Computed values

interstitial Cu near the interface of HfO2/SiO2 on Si(001) (model 2) (2.4 Å into the amorphous SiO2 from interface 3, the second interface of SiO2 with HfO2, bonded to 2 O at charge +1) was studied in DFT-HSE06 (remark: one site in one model; shallow levels aren't counted), where its stable charge state throughout the Si band gap equals 1 e.